When La₂GeI₂ (space group P3̄m1) is calculated with HSE06 + SOC, the 300 K thermoelectric power (TEP) without doping is -597 μV K⁻¹, the 600 K thermoelectric power (TEP) without doping is -340 μV K⁻¹ and the 900 K thermoelectric power (TEP) without doping is -240 μV K⁻¹.